Formula & System & Theory & Remark & Electric quadrupole coupling constant C_Q of the O-17 nucleus [MHz] & Quadrupole asymmetry parameter η \\
\hline
a-InGaZnO$_4$ (cooling rate 270 K/ps) & O atom (bonded to 1 In, 1 Ga and 1 Zn; 2.71 Å from the defect) at an O vacancy holding two H (charge 0; as two H on metals; the missing O was bonded to 3 Zn; nearest metals Zn at 1.6 Å, Zn at 2.1 Å, Zn at 2.3 Å, Zn at 3.1 Å and In at 3.7 Å) & r²SCAN & such values missed their lab check; a learned potential made the glass & 3.62 & 0.23 \\